Computed values

Formula & Symmetry & System & Theory & Typical nearest-neighbour Mg–Mg separation [Å] & Typical shortest Mg–Ru distance for each Mg atom [Å] & Typical shortest Mg–Al distance for each Mg atom [Å] & Typical nearest-neighbour Ru–Ru separation [Å] & Typical shortest Ru–Al distance for each Ru atom [Å] & Typical nearest-neighbour Al–Al separation [Å] \\
\hline
AlRu & Pm-3m & random distribution of Mg on the Ru sublattice, defect-to-lattice-site ratio 2.8:100, corresponding to 6% of the ruthenium positions & GGA-PBEsol & 4.72 & 2.85 & 2.70 & 2.96 & 2.54 & 2.88 \\